Simulation summary

* amorphous InGaZnO4 of low density (5.53 g/cm³), In atom (bonded to 6 O; 3.30 Å from the defect) at interstitial H (charge +1; as a hydroxyl; nearest metals In at 2.6 Å, In at 2.6 Å, Zn at 2.8 Å, Ga at 3.0 Å and Ga at 3.0 Å): DFT-r2SCAN (remark: not checked against measurements; a learned potential made the glass; without the cell's charged background, about 0.2 eV higher per unit of positive charge; with the core hole its sign may differ) initial-state indium 1s core-electron binding energy minus its mean value in the film without defects 0.49 eV, change in the atom's initial-state In 1s binding energy on introducing the defect 0.12 eV